{"compound": "TiPtSi", "space_group": "P-62m", "method": "optPBE-vdW", "volume per atom [Å^3/atom]": 15.2}
{"compound": "Ni₂PbGa₂ intermetallic", "space_group": "P6₃/mmc", "method": "MACE-MPA-0 (machine-learned potential)", "C44 [GPa]": 45.64, "νH": 0.346, "isotropic aggregate VP [km s⁻¹]": 3.593, "isotropic aggregate VS [km s⁻¹]": 1.744, "Debye temperature from elastic constants [K]": 224.4}
{"compound": "Ga3Al2P4Sb", "space_group": "Imm2", "system": "+4.5% biaxial strain in the (001) plane", "method": "DFT-r2SCAN", "electron effective mass [m_0]": 0.22}
{"compound": "TiAsTe₄", "space_group": "P2/m", "method": "r²SCAN+D3(BJ)", "ρ_calc [g/cm^3]": 6.199, "mean nearest-neighbour distance [angstrom]": 2.770, "cell parameter a [angstrom]": 6.349, "lattice constant b [angstrom]": 3.757, "unit-cell edge length c [angstrom]": 7.111, "lattice parameter β (conventional cell) [deg]": 90.77}
{"compound": "MgBeSi2P4", "space_group": "I-4", "method": "DFT-r2SCAN", "electron effective mass [m_0]": 0.38}
{"compound": "Hf6CuAuAl4", "space_group": "I4/mmm", "method": "HSEsol", "volume per atom [Å^3/atom]": 18.1}
{"compound": "In₂Al₃AsP₄", "space_group": "R3m", "method": "optB88-vdW", "volume per atom [Å^3/atom]": 23.8}
{"compound": "bismuth molybdenum nitride (BiMoN₃)", "space_group": "Ama2", "system": "uniaxial ε_[100] = +2%, ε⊥ = 0", "method": "DFT-HSE06", "calculated lowest direct band-gap energy E_dir [eV]": 1.870, "strain energy [meV per atom]": 4.886, "uniaxial stress (tension positive) [GPa]": 5.377}
{"compound": "strontium calcium magnesium hydride (SrCaMgH₆)", "space_group": "P3m1", "method": "DFT-HSE06", "E_f [eV per atom]": -0.45}
{"compound": "Zn3Lu4Ga", "space_group": "P4/mmm", "system": "on the lattice of Mg3Lu4Ga", "method": "DFT-PBEsol", "spectral reflectance at 589 nm [%]": 62.37, "n at 589 nm": 2.679, "imaginary part of the refractive index at 589 nm": 3.865, "n at 193 nm": 0.956, "imaginary part of the refractive index at 193 nm": 1.951}
{"compound": "silver niobium nitride (AgNbN₂)", "space_group": "R-3m", "method": "SCAN", "calculated band gap [eV]": 1.06}
{"compound": "barium strontium copper oxide (Ba₃SrCu₄O₈)", "space_group": "Cm", "method": "DFT-r2SCAN", "E_f [eV per atom]": -1.89}
{"compound": "In₅GeS₄", "space_group": "I4/m", "method": "DFT-PBEsol", "electronic DOS in a window of about ±0.2 eV centered on the Fermi energy [states/eV per atom]": 0.260}
{"compound": "Rh₈Fe intermetallic", "space_group": "I4/mmm", "system": "at 4 gigapascals", "method": "DFT-r2SCAN", "volume per atom [Å^3/atom]": 13.4}
{"compound": "C₃₂H₂₂Br₂O₂", "space_group": "P-1", "system": "at 2 gigapascals", "method": "r²SCAN+D3(BJ)", "ρ_calc [g/cm^3]": 1.903, "mean nearest-neighbour distance [angstrom]": 1.178, "distance from oxygen to the closest atom in its first coordination shell [angstrom]": 1.207, "maximum first-shell bond length around oxygen [angstrom]": 1.207, "relative volume variation [%]": -11.36}
{"compound": "Hf₂Zr₂CN₃", "space_group": "P3m1", "system": "at 3 gigapascals", "method": "DFT-PBEsol", "electronic DOS in a window of about ±0.2 eV centered on the Fermi energy [states/eV per atom]": 0.256}